Simulation summary

Calculations on an N atom (bonded to 1 Ti at 1.91 Å and 2 Hf at 1.96 to 2.07 Å; 0.1 Å from the defect's centre; 2.0 Å into the amorphous HfO2 from the electrode's outer plane) at an O vacancy (2.1 Å into the amorphous HfO2 from the electrode's outer plane) in a stack of a-HfO2/a-SiO2 MIM structure (TiN(001) electrodes, added O dose of 1.7 × 10¹⁴ atoms/cm²) with r2SCAN meta-GGA (remark: one small model of the interface; includes a wider rearrangement of the stack; atoms move off their sites) yield a Bader charge of N (ground state) of -1.62 e and a gain of electrons on the atom with a core hole (in the bands within about 1 eV of the Fermi level) of -0.01.

Calculations on lutetium-doped wurtzite AlN (33.3% of cation sites) (film orientation (0001), -3% biaxial strain, single quasi-random Al32Lu16N48 supercell, mono-domain) with r2SCAN+rVV10 yield a clamped-ion piezoelectric constant e33 of -0.67 C/m², an internal-strain part of the piezoelectric constant e33 of 1.98 C/m² and a clamped-ion elastic constant C33 of 407 GPa.

With detailed balance with unit sticking on rev-vdW-DF2, we obtain for SiBr2Cl2/TaSi2(10-12) (Si-terminated) (remark: this method missed its lab check on binding energies) a log10 of the desorption rate constant in s⁻¹ (200 °C) of 12.5, a log10 of the desorption rate constant in s⁻¹ (300 °C) of 13.2 and a log10 of the desorption rate constant in s⁻¹ (400 °C) of 13.7.

With ωB97X-D3(BJ), we obtain for gaseous ZnMe(SiMe3)⁻ (doublet, anion of: methyl(trimethylsilyl)zinc) (remark: the ion is at best metastable) a zero-point energy of 3.944 eV.

Calculations on an O atom (bonded to 1 In, 1 Ga and 2 Zn at 1.86 to 2.31 Å) in amorphous phase of In-Ga-Zn-O with 1:1:2 cation stoichiometry (defect-free, melt-quenched sample 5) with HSE06 on r2SCAN geometries (remark: such values missed their lab check; a learned potential made the glass) yield a quadrupole coupling C_Q of ¹⁷O of 3.43 MHz.

With r2SCAN meta-GGA, we obtain for the platinum-zinc pair (Pt_Si–Zn_Si) in diamond cubic silicon [Fd-3m] (M_tot = 0 μ_B at q = 0, M_tot = 1 μ_B at q = -1) a mass-weighted displacement ΔQ between the charge states (0/-1) of 2.74 amu^½ Å and a largest displacement of an atom between the charge states (0/-1) of 0.16 Å.

With ωB97M-V//r2SCAN+rVV10, we obtain for the reaction O-H* + Ru(dmbd)(CO)3 → O-Ru(CO)3(dmbd·H)* (Ru(dmbd)(CO)3 = tricarbonyl(2,3-dimethylbutadiene)ruthenium) at a full inhibitor layer of acetic acid (bound by AcOH + OH* → C2H3O2* + H2O; 3.4 per nm²), less one molecule per cell, on amorphous SiO2 with 4.1 OH per nm² (1.45 nm² cell) (remark: not checked against measurements; one patch of a glass that a learned potential made; the slab has a lower form) a transition-state energy (relative to the separated reactants) of 0.69 eV, an activation barrier (from the adsorbed state) of 1.47 eV and a reaction energy (from the separated reactants to the adsorbed products) of -0.48 eV.

Calculations on N in place of one Ti atom 4.2 Å below the Si-terminated C49-TiSi2(021) surface (axes a < c < b, N relaxes off the site) with r2SCAN+rVV10 on rescaled rev-vdW-DF2 geometries (remark: the same calculation in rev-vdW-DF2 missed its lab check on pure metals; the real surface would probably be partly covered by its own adatoms) yield a substitution energy (N taken from gaseous NH3 minus 3/2 H2, Ti returned to solid Ti) of 3.65 eV and a segregation energy (from the like site 4.5 Å deep, negative if this site is favored) of -0.35 eV.

With r2SCAN+rVV10, we obtain for the reaction C4H10N* + H2O → BuNH2 + OH* at a full inhibitor layer of butylamine (bound by BuNH2 → C4H10N* + ½ H2; 6.1 per nm²) on bare Cu(111) slab (lateral cell area: 1.48 nm²) (remark: this method missed its lab check on layers' densities and losses; an unconfirmed saddle) a transition-state energy (relative to the separated reactants) of 0.23 eV and a largest barrier from a minimum on the path itself of 0.02 eV.

Calculations on the vacancy-vacancy pair (V_N–V_Si) in beta-silicon nitride [P6_3/m] (charge 0, spin 1/2, on the N site with 3 Si at a mean 1.73 Å, about Cs symmetry, nucleus: Si with 4 N at 1.71 to 1.75 Å, 1.71 Å from the atom with the most spin, mean of 2 alike) with HSE06 hybrid DFT (remark: the isotropic part lacks core polarization) yield a principal ²⁹Si hyperfine value (smallest in size) of 26.2 MHz, a principal ²⁹Si hyperfine value (middle in size) of 30.5 MHz and a principal ²⁹Si hyperfine value (largest in size) of 31.2 MHz.

With HSE06 hybrid DFT, we obtain for Li9Al4 [C2/m] (structure optimized with r2SCAN, axes chosen so that a > c > b) a product ρλ of resistivity and mean free path (constant mean free path, from the conductivity's mean over directions) of 21.6 ×10⁻¹⁶ Ω m².

With r2SCAN on r2SCAN+rVV10 geometries, we obtain for one triplet O2 molecule in low-k organosilicate glass (SiCOH) with a 1:1 CH3:Si ratio (Si22C22O33H66 supercell) (lowest-energy site in one cell, centered 2.17 Å from the nearest atom of the pristine glass, shortest contact O–H 2.57 Å) (remark: not checked against measurements; the glass is a bond-switching model; the search can miss sites where the gas takes an electron or reacts) a solution energy (from the free gas, negative if bound) of -0.02 eV.

Calculations on cubic zinc-blende AlN with 4.17% of the cations substituted by Zn and 2.08% by V (stress-free, Al45Zn2VN48 SQS supercell, one configuration) with GGA-PBEsol (remark: not checked against measurements) yield a lattice constant a of 4.387 Å.

Calculations on H2 adsorbed on a-Ta2O5 (4.7 OH/nm²) bearing O-MoF5* from O-H* + MoF6 → O-MoF5* + HF (lateral cell area: 1.27 nm²) with optB88-vdW//r2SCAN+rVV10 (remark: not checked against measurements; one patch of a glass that a learned potential made; the precursor's own reaction is doubtful; the slab has a lower form) yield a molecular adsorption energy (negative if bound) of -0.10 eV.

Calculations on randomly placed Al atoms on Mo sites in Al5Mo [R-3c] (6.2 per 100 lattice sites, or 38% of the Mo sites) with GGA-PBEsol yield a density of 3.65 g/cm³ and a volume change from the perfect crystal with as many sites (uncertain by 0.5 points or more) of 2.6 %.

With a collision-limit estimate on PBE0-D3(BJ), we obtain for the gas-phase reaction Ni(CO)3(PF3) → Ni(CO)2(PF3) + CO (remark: not checked against measurements) a log10 of an upper bound on the high-pressure rate constant in s⁻¹ (200 °C) of 4.9, a log10 of an upper bound on the high-pressure rate constant in s⁻¹ (300 °C) of 7.3 and a log10 of an upper bound on the high-pressure rate constant in s⁻¹ (400 °C) of 9.0.

With ωB97M-V//r2SCAN+rVV10, we obtain for AsH3 adsorbate on hydroxylated rutile SnO2(110) with surface densities of 4.7 nm⁻² terminal OH and 4.7 nm⁻² bridging OH (0.78 intact molecules per nm²) (remark: not checked against measurements; depends on the slab's thickness) an adsorption energy (negative if bound) of -0.28 eV.

Calculations on gaseous Zn(CH2SiMe3)Cl (name: chloro(trimethylsilylmethyl)zinc) with PBE0-D3(BJ)//ωB97X-D3(BJ) (remark: not checked against measurements) yield an adiabatic ionization energy of 8.97 eV, an adiabatic electron affinity of 0.41 eV and an anion vertical detachment energy of 1.43 eV.

Calculations on the gas-phase ion-pair formation e⁻ + SeMeBr → SeMe⁺ + Br⁻ + e⁻ with B2GP-PLYP-D3(BJ)//ωB97X-D3(BJ) (remark: not checked against measurements) yield a thermochemical threshold energy at 0 K of 7.71 eV.

Calculations on one triplet O2 molecule in amorphous Si2N2O (at one cell's lowest site, centred 2.62 Å from the nearest atom of the undisturbed glass, closest contact O to O 2.67 Å) with PBE0-D3(BJ) on r2SCAN+rVV10 geometries (remark: not checked against measurements; a learned potential made the glass; the search can miss sites where the gas takes an electron or reacts) yield a solution energy (from the free gas, negative if bound) of 0.11 eV.

With CCSD(T)//PBE0-D3(BJ), we obtain for the gas-phase reaction Sn(OMe)4 + NH3 → Sn(NH2)(OMe)3 + MeOH (remark: not checked against measurements) a reaction enthalpy at 298 K of 15.0 kJ/mol.

Calculations on the 8-formula-unit anatase TiO2 cell containing 1 Y_Ti and 1 F_O (lowest-energy configuration found, relaxed at zero stress, space group Cm, ideal anatase axes a ≤ b, single domain, clamped, 0 K) with r2SCAN+rVV10 with its own Born charges and ε∞ (remark: this method missed its lab check; a very soft mode makes the permittivity uncertain along one axis; functionals disagree over twofold along one direction; functionals give different space groups; the cell is polar, so this may be a frozen ferroelectric's response) yield a static permittivity along a of 39.7, a static permittivity along b of 254 and a static permittivity along c of 22.6.

With rev-vdW-DF2, we obtain for single V atom on freestanding pristine monolayer 1H-NbS2 (at the energy maximum along the penetration reaction coordinate) a distance from the sheet's mid-plane of 0.58 Å, a Bader charge of V of 1.15 e, a Hirshfeld moment of V of 0.00 μB, a net spin moment of 0 μB, a shortest V-S distance of 2.19 Å and a shortest V-Nb distance of 2.50 Å.

With CCSD(T)//ωB97X-D3(BJ), we obtain for gaseous Al(CF3)2 (name: bis(trifluoromethyl)aluminium) (remark: not checked against measurements) a vertical ionization energy of 9.17 eV, an adiabatic ionization energy (the cation is rearranged) of 4.88 eV, a vertical electron affinity of 2.22 eV, an adiabatic electron affinity of 2.72 eV and an anion vertical detachment energy of 3.16 eV.